DFT results

crystal & symmetry & functional & volume [Å^3/atom] \\
\hline
KSbSiS$_{4}$ & P2$_{1}$ & DFT-PBE & 28.4 \\